{"formula": "Ti₃HfCN₃", "sg": "P4/mmm", "xc": "GFN1-xTB (tight binding)", "compression modulus [GPa]": 223}
{"formula": "TaMo₂WTe₈", "sg": "Imm2", "xc": "HSE06", "average DOS within approximately ±0.4 eV of the Fermi level [states/eV per atom]": 0.213}
{"formula": "gupeiite (Fe₃Si)", "xc": "r2SCAN", "largest on-site spin moment [Bohr magnetons]": 2.610, "experiment": "ordered moment 2.2 μB (DO3, for Fe, B site)"}
{"formula": "MgAl₂Se₂S₂", "sg": "C2", "xc": "PBEsol", "average electron effective mass [m₀]": 0.22}
{"formula": "W2Pt3", "sg": "I4/mmm", "xc": "BEEF-vdW", "heat of formation [eV/atom]": -0.20}
{"formula": "CrNi₃", "sg": "Pmmm", "xc": "r2SCAN", "average DOS within approximately ±0.2 eV of the Fermi level [states/eV per atom]": 1.103, "average Fermi velocity [10⁵ m/s]": 2.160, "spin polarisation of the electronic states near the Fermi level [%]": 12.03, "largest on-site spin moment [Bohr magnetons]": 2.443}
{"formula": "Zr2Te", "sg": "Cmcm", "xc": "r2SCAN", "average volume per atom [Å³ per atom]": 22.4}
{"formula": "COTe", "sg": "R3m", "case": "+1% axial strain in the [112̄0] direction", "xc": "vdW-DF-cx", "E_strain [meV per atom]": -0.030, "uniaxial stress (+ tensile, − compressive) [GPa]": 0.072}
{"formula": "CdHgZn₂S₄", "sg": "P1", "xc": "N12", "remark": "doubtful: it includes the strain energy of another functional's geometry", "E − E(I4̄ ordering) [meV per atom]": 13.06}
{"formula": "Ag₄SeO₅", "sg": "I4/m", "xc": "r2SCAN", "D_calc [g/cm3]": 7.797, "average nearest-neighbour interatomic distance [Å]": 1.995, "a-axis length [Å]": 8.301, "c [Å]": 3.650, "average of the 6 shortest interatomic distances from the Se site [Å]": 1.811}
{"formula": "Ta₂MoSiC₄", "sg": "P3m1", "xc": "RPA@r²SCAN", "heat of formation [eV/atom]": 0.16}
{"formula": "Au₃Sn₄", "sg": "R3̄m", "xc": "HSE06", "average DOS within approximately ±0.2 eV of the Fermi level [states/eV per atom]": 0.411}